At the MACE-MPA-0 (machine-learned potential) level, NaLaZr₂O₆ [P4/mmm] shows a Voigt–Reuss–Hill shear modulus of 69.29 GPa, a VRH Young's modulus of 182.5 GPa, an elastic tensor component C11 of 295.8 GPa, an elastic tensor component C12 of 82.21 GPa, an elastic tensor component C13 of 105.7 GPa and an elastic tensor component C33 of 322.4 GPa.

According to MACE-MPA-0 (machine-learned potential), Ba₂SnZr₃O₉ [P4/mmm] has a Voigt–Reuss–Hill shear modulus of 55.42 GPa, a VRH Young's modulus of 148.7 GPa, an elastic tensor component C11 of 285.5 GPa, an elastic tensor component C12 of 95.57 GPa, an elastic tensor component C13 of 87.84 GPa and an elastic tensor component C33 of 291.0 GPa.

At the SevenNet-l3i5 (machine-learned potential) level, CaAgAs [P6₃mc] shows a Voigt–Reuss–Hill shear modulus of 23.16 GPa, a VRH Young's modulus of 60.77 GPa, an elastic tensor component C11 of 111.1 GPa, an elastic tensor component C12 of 69.62 GPa, an elastic tensor component C13 of 32.09 GPa and an elastic tensor component C33 of 52.66 GPa.

According to HSE, TiRhCoPb [F4̄3m] (remark: not the ground state) has a Voigt–Reuss–Hill shear modulus of 52.66 GPa, a VRH Young's modulus of 142.6 GPa, an elastic tensor component C11 of 201.8 GPa, an elastic tensor component C12 of 142.9 GPa, an elastic tensor component C44 of 77.60 GPa and a maximum atom-resolved spin moment of 1.874 Bohr magnetons.

According to PET-MAD-S 1.6 (machine-learned potential), Sn2Hg2SeTe3 [C2/m] has a Voigt–Reuss–Hill shear modulus of 16.00 GPa, a VRH Young's modulus of 42.79 GPa, a νH of 0.337, a polycrystalline longitudinal elastic wave velocity vl of 2.887 km s⁻¹, a transverse wave speed cT in a polycrystalline solid of 1.431 km s⁻¹ and a Debye temperature derived from elastic moduli of 155.2 K.

At the PET-MAD-S 1.6 (machine-learned potential) level, Hf₃Zr₃RhSb₂ [P6̄2m] shows a Voigt–Reuss–Hill shear modulus of 54.31 GPa, a VRH Young's modulus of 140.6 GPa, an elastic tensor component C11 of 193.8 GPa, an elastic tensor component C12 of 83.53 GPa, an elastic tensor component C13 of 84.92 GPa and an elastic tensor component C33 of 141.1 GPa.

According to PET-OMat-S (machine-learned potential), MgPdNiIn [F4̄3m] has a Voigt–Reuss–Hill shear modulus of 27.66 GPa, a VRH Young's modulus of 76.37 GPa, an elastic tensor component C11 of 115.9 GPa, an elastic tensor component C12 of 101.6 GPa, an elastic tensor component C44 of 62.08 GPa and a νH of 0.380.

According to MACE-MPA-0 (machine-learned potential), L12 NbRu₃ has a Voigt–Reuss–Hill shear modulus of 98.31 GPa, a VRH Young's modulus of 260.5 GPa, an elastic tensor component C11 of 343.3 GPa, an elastic tensor component C12 of 200.2 GPa, an elastic tensor component C44 of 121.6 GPa and a νH of 0.325.

According to PET-OMat-S (machine-learned potential), Nb₄TiC₅ [R3̄m] has a Voigt–Reuss–Hill shear modulus of 161.6 GPa, a VRH Young's modulus of 406.1 GPa, an elastic tensor component C11 of 485.8 GPa, an elastic tensor component C12 of 162.9 GPa, an elastic tensor component C13 of 187.7 GPa and an elastic tensor component C33 of 456.6 GPa.

At the PET-OMat-S (machine-learned potential) level, HfWB2 [Amm2] shows a Voigt–Reuss–Hill shear modulus of 187.7 GPa, a VRH Young's modulus of 452.6 GPa, a νH of 0.205, a polycrystalline longitudinal elastic wave velocity vl of 6.048 km s⁻¹, a transverse wave speed cT in a polycrystalline solid of 3.682 km s⁻¹ and a Debye temperature derived from elastic moduli of 536.3 K.

At the GGA-PBEsol level, TlHBr2 [I4/mcm] shows a Voigt–Reuss–Hill shear modulus of 7.19 GPa, a VRH Young's modulus of 19.08 GPa, an elastic tensor component C11 of 31.24 GPa, an elastic tensor component C12 of 18.98 GPa and an elastic tensor component C13 of 13.84 GPa.

At the GGA-PBEsol level, Ag₂InGaO₄ [P3̄m1] shows a Voigt–Reuss–Hill shear modulus of 36.00 GPa, a VRH Young's modulus of 99.21 GPa, an elastic tensor component C11 of 186.6 GPa, an elastic tensor component C12 of 84.39 GPa and an elastic tensor component C13 of 89.27 GPa.